First-principles data

When Cd2HgSe3 (space group Cmc21) is calculated with GGA-PBEsol (remark: without LO-TO splitting), the top optical phonon is 191 cm⁻¹. When stannite Cu2CdSiTe4 ((001)-plane biaxial strain: +1%) is calculated with B3LYP+SOC, the lowest optical phonon at the zone centre (negative if imaginary) is 48.07 cm⁻¹. When C1 Hf1 N1 V1 (space group P-6m2) is calculated with r²SCAN, the energy of formation is -1.03 eV per atom. When Cu3 Ta1 Ti2 (space group Pmmm) is calculated with HSE12s (remark: doubtful: it relaxed to a cell whose proportions differ from the given one's by over 8%), the theoretical band gap is 0.00 eV.